Q: What does harmonic transition-state theory on optB88-vdW//rev-vdW-DF2 give for the reaction Ru(cymene)(chd)* → Ru(chd)* + cymene* on Ru(10-15) precovered with 5.9 CO per nm² (1.69 nm² cell, chd: 1,3-cyclohexadiene, cymene: p-cymene) (remark: the same calculation in rev-vdW-DF2 missed its lab check on clean surfaces' barriers; an adsorbate's ring lies on the surface, and has nearly left its metal; the barrier may be too high, as the path starts above the reactants' lowest state; only an estimate, as no saddle converged; may be too fast, as any rise to the separated fragments isn't counted)?
A: The log10 of the forward rate constant in s⁻¹ at 200 °C is -3.1, the log10 of the forward rate constant in s⁻¹ at 300 °C is -0.2 and the log10 of the forward rate constant in s⁻¹ at 400 °C is 1.8.

Task: estimate the harmonic transition-state theory on rev-vdW-DF2 result for the reaction SiH3CH3* → SiH2CH3* + H* on Si-terminated C54-TiSi2(111) precovered with 5.9 I per nm² (1.36 nm² cell) (remark: this method missed its lab check on clean surfaces' barriers; the layer has a lower arrangement that the search missed; the layer rearranges into a higher form than its reference, and a lower one may exist).
Answer: log10 of the forward rate constant in s⁻¹ at 200 °C 3.6, log10 of the forward rate constant in s⁻¹ at 300 °C 4.8, log10 of the forward rate constant in s⁻¹ at 400 °C 5.7 and log₁₀ of the reaction probability per gas-surface collision at 300 °C, without blocking by the layer -7.4

Task: estimate the harmonic transition-state theory on rev-vdW-DF2 result for the reaction Co(iPr-amd)2* → Co(iPr-amd)* + iPr-amd* on Si-terminated CoSi2(111) precovered with 6.1 Co per nm² (1.49 nm² cell, iPr-amd: N,N'-diisopropylacetamidinate) (remark: this method missed its lab check on clean surfaces' barriers; the program warned about an electronic state; DFT didn't follow the whole path; may be too fast, as any rise to the separated fragments isn't counted).
Answer: log10 of the forward rate constant in s⁻¹ at 200 °C 9.1, log10 of the forward rate constant in s⁻¹ at 300 °C 9.9 and log10 of the forward rate constant in s⁻¹ at 400 °C 10.5

Task: estimate the harmonic transition-state theory on RPBE//rev-vdW-DF2 result for the dissociation of adsorbed N2H4 into 2 adsorbed NH2 on Rh(111) at a Cp precoverage of 1.9 nm⁻² (1.57 nm² cell).
Answer: log10 of the forward rate constant in s⁻¹ at 200 °C 6.4, log10 of the forward rate constant in s⁻¹ at 300 °C 7.4, log10 of the forward rate constant in s⁻¹ at 400 °C 8.2 and log10(k_rev/s⁻¹) at 300 °C, per site at unit coverages -1.8

Q: What does harmonic transition-state theory on r²SCAN+rVV10//rev-vdW-DF2 give for the reaction CH3CH2OH* → CH2CH2OH* + H* on Ir(111) precovered with 2.5 Me-amd per nm² (1.61 nm² cell, Me-amd: N,N'-dimethylacetamidinate) (remark: the same calculation in rev-vdW-DF2 missed its lab check on clean surfaces' barriers)?
A: The log10 of the forward rate constant in s⁻¹ at 200 °C is 3.3, the log10 of the forward rate constant in s⁻¹ at 300 °C is 4.8, the log10 of the forward rate constant in s⁻¹ at 400 °C is 5.9 and the log10(k_rev/s⁻¹) at 300 °C, per site at unit coverages is 4.9.

Task: estimate the harmonic transition-state theory on RPBE//rev-vdW-DF2 result for the reaction HI* → H* + I* on Al-terminated θ-CuAl2(001) precovered with 6.8 I per nm² (1.46 nm² cell) (remark: the surface itself rearranges; the barrier may be too low, as DFT didn't follow the whole path).
Answer: log10 of the forward rate constant in s⁻¹ at 200 °C 0.7, log10 of the forward rate constant in s⁻¹ at 300 °C 2.7, log10 of the forward rate constant in s⁻¹ at 400 °C 4.1, log10(k_rev/s⁻¹) at 300 °C, per site at unit coverages 7.8 and log₁₀ of the reaction probability per gas-surface collision at 300 °C, without blocking by the layer -12.8

Task: estimate the harmonic transition-state theory on rev-vdW-DF2 result for the reaction Pt(CH3)2(CO)2* → Pt(CH2)(CH3)(CO)2* + H* on Si-terminated PtSi(011) (axes b < a < c) precovered with 3.8 CH3 per nm² (1.58 nm² cell) (remark: this method missed its lab check on clean surfaces' barriers; may be too fast, as any rise to the separated fragments isn't counted).
Answer: log10 of the forward rate constant in s⁻¹ at 200 °C -0.1, log10 of the forward rate constant in s⁻¹ at 300 °C 2.1, log10 of the forward rate constant in s⁻¹ at 400 °C 3.7 and log₁₀ of the reaction probability per gas-surface collision at 300 °C, without blocking by the layer -5.6

Q: What does harmonic transition-state theory on optB88-vdW//rev-vdW-DF2 give for the surface step Zr(C2H4)Cl3* → ZrCl3* + C2H4* on Al-terminated ZrAl3(110) with the D0₂₃ structure (remark: the same calculation in rev-vdW-DF2 missed its lab check on barriers)?
A: The log10 of the forward rate constant in s⁻¹ at 200 °C is 1.5, the log10 of the forward rate constant in s⁻¹ at 300 °C is 3.5, the log10 of the forward rate constant in s⁻¹ at 400 °C is 5.0 and the log10(k_rev/s⁻¹) at 300 °C, per site at unit coverages is 7.3.

Task: estimate the harmonic transition-state theory on RPBE//rev-vdW-DF2 result for the reaction Al(Me-amd)Cl* → Al(Me-amd)* + Cl* on Al-terminated Ni2Al3(10-11) (Me-amd: N,N'-dimethylacetamidinate).
Answer: log10 of the forward rate constant in s⁻¹ at 200 °C 3.9, log10 of the forward rate constant in s⁻¹ at 300 °C 5.4, log10 of the forward rate constant in s⁻¹ at 400 °C 6.5 and log10(k_rev/s⁻¹) at 300 °C, per site at unit coverages 9.1

Q: What does harmonic transition-state theory on RPBE//rev-vdW-DF2 give for the reaction HfCp2NCl* → HfCp2N* + Cl* on Hf/N-terminated HfN(100)?
A: The log10 of the forward rate constant in s⁻¹ at 200 °C is 0.1, the log10 of the forward rate constant in s⁻¹ at 300 °C is 2.3 and the log10 of the forward rate constant in s⁻¹ at 400 °C is 3.9.

Q: What does harmonic transition-state theory on r²SCAN+rVV10//rev-vdW-DF2 give for the surface reaction SiHN(CH3)2* → N(CH3)2* + SiH* on tetragonal MoSi2(110) (Mo/Si termination) (remark: the same calculation in rev-vdW-DF2 missed its lab check on barriers)?
A: The log10 of the forward rate constant in s⁻¹ at 200 °C is 6.1, the log10 of the forward rate constant in s⁻¹ at 300 °C is 7.5, the log10 of the forward rate constant in s⁻¹ at 400 °C is 8.4 and the log10(k_rev/s⁻¹) at 300 °C, per site at unit coverages is 7.0.

Q: What does harmonic transition-state theory on r²SCAN+rVV10//rev-vdW-DF2 give for the reaction TiCpCl3* + H* → TiCpCl2* + HCl* on Al-terminated Al3Ti(110) precovered with 17.1 H per nm² (1.4 nm² cell) (remark: the same calculation in rev-vdW-DF2 missed its lab check on clean surfaces' barriers; the layer rearranges into a higher form than its reference, and a lower one may exist; the search may have missed a lower arrangement of the layer; may be too fast, as any rise to the separated fragments isn't counted)?
A: The log10 of the forward rate constant in site⁻¹ s⁻¹ at 200 °C and unit coverages is -15.5, the log10 of the forward rate constant in site⁻¹ s⁻¹ at 300 °C and unit coverages is -10.4 and the log10 of the forward rate constant in site⁻¹ s⁻¹ at 400 °C and unit coverages is -6.8.

Q: What does harmonic transition-state theory on rev-vdW-DF2 give for CH3OH(a) → CH3(a) + OH(a) on chlorine-precovered molybdenum (110) at 8.9 Cl nm⁻² (1.12 nm² cell) (remark: this method missed its lab check on clean surfaces' barriers; the layer rearranges into a higher form than its reference, and a lower one may exist)?
A: The log10 of the forward rate constant in s⁻¹ at 200 °C is -4.9, the log10 of the forward rate constant in s⁻¹ at 300 °C is -2.1, the log10 of the forward rate constant in s⁻¹ at 400 °C is -0.1, the log10(k_rev/s⁻¹) at 300 °C, per site at unit coverages is -2.2 and the log₁₀ of the reaction probability per gas-surface collision at 300 °C, without blocking by the layer is -15.0.

Q: What does harmonic transition-state theory on RPBE//rev-vdW-DF2 give for the reaction AlClI2* → AlI2* + Cl* on Al/Co-terminated CoAl(110) precovered with 6.6 Cl per nm² (0.91 nm² cell) (remark: the layer rearranges into a higher form than its reference, and a lower one may exist; the program warned about an electronic state; no saddle was found on the path; may be too fast, as any rise to the separated fragments isn't counted; the reactant is unbound in this method, so this means little)?
A: The log10 of the forward rate constant in s⁻¹ at 200 °C is 6.0, the log10 of the forward rate constant in s⁻¹ at 300 °C is 7.3 and the log10 of the forward rate constant in s⁻¹ at 400 °C is 8.3.

Q: What does harmonic transition-state theory on r²SCAN+rVV10//rev-vdW-DF2 give for the reaction Al(CH3)2Cl* → Al(CH3)Cl* + CH3* on Al/Sc-terminated Al3Sc(111) precovered with 2.5 (MeCp) per nm² (2.03 nm² cell) (remark: the same calculation in rev-vdW-DF2 missed its lab check on clean surfaces' barriers; the surface itself rearranges; the layer rearranges into a higher form than its reference, and a lower one may exist; may include a further rebuilding of the surface; may be too fast, as any rise to the separated fragments isn't counted)?
A: The log10 of the forward rate constant in s⁻¹ at 200 °C is 6.2, the log10 of the forward rate constant in s⁻¹ at 300 °C is 7.3 and the log10 of the forward rate constant in s⁻¹ at 400 °C is 8.0.

Task: estimate the harmonic transition-state theory on optB88-vdW//rev-vdW-DF2 result for the decomposition of surface-bound AlH(CH3) to surface-bound AlH and CH3 on aluminum-terminated NiAl(100) (remark: the same calculation in rev-vdW-DF2 missed its lab check on barriers).
Answer: log10 of the forward rate constant in s⁻¹ at 200 °C 4.9, log10 of the forward rate constant in s⁻¹ at 300 °C 6.1, log10 of the forward rate constant in s⁻¹ at 400 °C 7.0 and log10(k_rev/s⁻¹) at 300 °C, per site at unit coverages 3.7

Q: What does harmonic transition-state theory on optB88-vdW//rev-vdW-DF2 give for the reaction Ni(dmap)2* → Ni(dmap)* + dmap* on Ni/Si-terminated NiSi(111) (dmap: 1-dimethylamino-2-propoxide) (remark: the same calculation in rev-vdW-DF2 missed its lab check on barriers)?
A: The log10 of the forward rate constant in s⁻¹ at 200 °C is 10.0, the log10 of the forward rate constant in s⁻¹ at 300 °C is 10.5, the log10 of the forward rate constant in s⁻¹ at 400 °C is 10.8 and the log10(k_rev/s⁻¹) at 300 °C, per site at unit coverages is 2.8.

Q: What does harmonic transition-state theory on rev-vdW-DF2 give for the transfer of one iodine atom from SiH2I2* to the surface, leaving SiH2I*, on Co/Si-terminated CoSi(100) with Si preadsorbed at an areal density of 13.7 nm⁻² (1.17 nm² cell) (remark: this method missed its lab check on clean surfaces' barriers)?
A: The log10 of the forward rate constant in s⁻¹ at 200 °C is 9.5, the log10 of the forward rate constant in s⁻¹ at 300 °C is 10.0, the log10 of the forward rate constant in s⁻¹ at 400 °C is 10.3, the log10(k_rev/s⁻¹) at 300 °C, per site at unit coverages is -0.5 and the log10 of the reaction probability per gas-surface collision at 300 °C is -1.7.

Q: What does harmonic transition-state theory on rev-vdW-DF2 give for the reaction Ta(HN(CH3)2)(N(CH3)2)2(NH)* → Ta(N(CH3)2)2(NH)* + HN(CH3)2* on N-terminated ε-TaN(10-11) (remark: this method missed its lab check on barriers)?
A: The log10 of the forward rate constant in s⁻¹ at 200 °C is 10.8, the log10 of the forward rate constant in s⁻¹ at 300 °C is 11.5, the log10 of the forward rate constant in s⁻¹ at 400 °C is 12.0 and the log10(k_rev/s⁻¹) at 300 °C, per site at unit coverages is 0.3.